bare monoclinic HfO2(001), surface Hf atom (bonded to 5 O, and to C of the adsorbate; 0.8 Å below the adsorbate-free surface's top heavy atom) beside intact adsorbed AlMe3, coverage 0.95 per nm² by HSE06 ΔSCF on r²SCAN+rVV10 geometries (remark: its lab check passed, but had no case like this; the surface is metastable, as it has a lower form; its calibration, in a metal, may not carry over; at best metastable, as a reacted form is lower; less sure for a transition metal in a compound) -> binding energy Eb of the hafnium 4f7/2 level with respect to the vacuum level of the surface without adsorbates (calibrated to one measured line) 22.22 eV